Calculated properties

According to N12, neutral Va$_{\mathrm{Rh}}$ (site 1 of 5) in tetragonal Rh$_{14}$CuAl in #123 (32-atom supercell) has a DOS near E$_{F}$ (about ±0.4 eV) of 1.351 states/eV per atom.
At the r2SCAN level, Ge$_{\mathrm{Ga}}$ in monoclinic Mn$_{3}$Ga in #11 (1 out of 8) (remark: doubtful: the cell isn't fully relaxed) shows a DOS near E$_{F}$ (about ±0.4 eV) of 0.766 states/eV per atom, a spin polarisation in the vicinity of the Fermi level of 1.97 %, a net spin magnetization integrated over the cell of 0.482 Bohr magnetons and a largest local spin magnetic moment μ$_{spin}$ of 3.730 Bohr magnetons.
At the HSE06 level, tetragonal Co$_{2}$PtTe$_{4}$ in #141 shows a DOS near E$_{F}$ (about ±0.4 eV) of 0.305 states/eV per atom.
At the HSE06+D3(BJ) level, trigonal SnPtS$_{2}$Te$_{2}$ in #156 shows a DOS near E$_{F}$ (about ±0.4 eV) of 0.199 states/eV per atom.
According to PBEsol, tetragonal VZn$_{8}$ in #139 has a DOS near E$_{F}$ (about ±0.4 eV) of 0.507 states/eV per atom, a spin polarisation in the vicinity of the Fermi level of 12.43 % and a largest local spin magnetic moment μ$_{spin}$ of 0.916 Bohr magnetons.
According to optB86b-vdW, Ga substituting for B in TiB in Pnma (25% Ga) has a DOS near E$_{F}$ (about ±0.4 eV) of 0.606 states/eV per atom.
At the HSE06 level, Hf$_{\mathrm{Ti}}$ (11-fold site) in trigonal Ti$_{2}$As in #157 (1 out of 18) shows a DOS near E$_{F}$ (about ±0.4 eV) of 0.677 states/eV per atom.
According to HSE06, monoclinic Ca$_{3}$Au$_{4}$Ge$_{2}$ in #12 has a DOS near E$_{F}$ (about ±0.4 eV) of 0.358 states/eV per atom.
According to HISS, neutral Va$_{\mathrm{Ti}}$ (site 2 of 4) in orthorhombic ZrTi$_{7}$N$_{8}$ in #65 (32-atom supercell) has a DOS near E$_{F}$ (about ±0.4 eV) of 0.260 states/eV per atom.
According to LDA, a neutral Ga vacancy in FeCoGaSi in F-43m (32-atom cell) has a DOS near E$_{F}$ (about ±0.4 eV) of 0.449 states/eV per atom.
At the HSE06 level, rhombohedral Mg$_{4}$Au$_{3}$Cu in #166 shows a DOS near E$_{F}$ (about ±0.4 eV) of 0.244 states/eV per atom.
According to LDA, cubic VZn$_{7}$ in #225 has a DOS near E$_{F}$ (about ±0.4 eV) of 0.463 states/eV per atom.
According to r2SCAN+SOC, neutral Ta$_{\mathrm{Ti}}$ (6-fold site) in hexagonal Ti$_{3}$TaC$_{2}$ in #194 (48-atom supercell) has a DOS near E$_{F}$ (about ±0.4 eV) of 0.585 states/eV per atom.
At the PBEsol level, tetragonal V$_{4}$Ni$_{5}$ in #139 shows a DOS near E$_{F}$ (about ±0.4 eV) of 1.174 states/eV per atom.
At the LDA level, Bi$_{\mathrm{Ge}}$ in tetragonal ZrNiGe in #129 (1 out of 8) shows a DOS near E$_{F}$ (about ±0.4 eV) of 0.586 states/eV per atom.
According to rev-vdW-DF2, In$_{\mathrm{Ir}}$ in cubic IrNi$_{7}$ in #225 (1 out of 4) has a DOS near E$_{F}$ (about ±0.4 eV) of 1.518 states/eV per atom, a spin polarisation in the vicinity of the Fermi level of -45.18 % and a largest local spin magnetic moment μ$_{spin}$ of 0.790 Bohr magnetons.
At the r2SCAN+SOC level, tetragonal TaNb$_{2}$W$_{5}$ in #139 shows a DOS near E$_{F}$ (about ±0.4 eV) of 0.509 states/eV per atom.
At the N12-SX level, tetragonal TiNbAl$_{6}$ in #123 shows a DOS near E$_{F}$ (about ±0.4 eV) of 0.453 states/eV per atom.
At the r2SCAN+rVV10 level, In$_{\mathrm{Sn}}$ in orthorhombic SnZnCrSe$_{4}$ in #74 (1 out of 4) shows a DOS near E$_{F}$ (about ±0.4 eV) of 0.280 states/eV per atom, a spin polarisation in the vicinity of the Fermi level of 35.80 %, a net spin magnetization integrated over the cell of 11.77 Bohr magnetons and a largest local spin magnetic moment μ$_{spin}$ of 3.159 Bohr magnetons.
According to BEEF-vdW, Li$_{\mathrm{Ni}}$ (site 3 of 4) in tetragonal Ti$_{2}$Co$_{3}$Ni$_{4}$Al$_{5}$ in #99 (12.5% Li doping) has a DOS near E$_{F}$ (about ±0.4 eV) of 0.723 states/eV per atom.
At the HSE06 level, neutral Sn$_{\mathrm{i}}$ in triclinic Sn$_{2}$SiGe$_{2}$ in #1 (30-atom supercell) shows a DOS near E$_{F}$ (about ±0.4 eV) of 0.121 states/eV per atom.
At the PBEsol level, Au3In4Sn2 in P-3m1 shows a DOS near E$_{F}$ (about ±0.4 eV) of 0.350 states/eV per atom.
According to HSE06, Zn$_{\mathrm{Sn}}$ in hexagonal SnCo$_{3}$Ge$_{2}$ in #191 (1 out of 6) has a DOS near E$_{F}$ (about ±0.4 eV) of 0.242 states/eV per atom.
At the r2SCAN level, tetragonal TaPt$_{12}$In$_{3}$ in #123 shows a DOS near E$_{F}$ (about ±0.4 eV) of 0.486 states/eV per atom.